Within r2SCAN molecular dynamics, one impact of a neutral 50 eV Ar atom on bare Mo(110) (incident along the normal, on a line that passes 0.87 Å from Mo at the top and 0.84 Å from Mo 2.1 Å below the top, slab at 0 K) (remark: one trajectory, not a mean) is found to have an Ar projectile depth at deepest penetration (from the topmost host atom, positive downward) of -0.50 Å, a smallest projectile–Mo internuclear distance during the collision of 1.45 Å and a maximum recoil energy Er,max of Mo slab atoms of 17.50 eV.